First-principles data

formula; space group; theory; result
RbSSbSe; No. 2; HSE06; "theoretical minimum vertical gap between the valence and conduction bands 2.33 eV; theoretical band gap with SOC 2.19 eV; theoretical direct band gap with SOC 2.26 eV"
La3O6V; No. 36; HSE06; theoretical minimum vertical gap between the valence and conduction bands 2.63 eV